{"formula": "O_N near the SiO₂/Si₃N₄ interface", "case": "0.5 Å from interface 2 in a-Si₃N₄, coordinated by 3 Si", "xc": "HISS", "remark": "one site in one model; shallow levels aren't counted", "stable charge state at the VBM of amorphous Si₃N₄ [e]": 1, "most stable charge state when EF lies at the CBM of a-Si₃N₄ [e]": -1}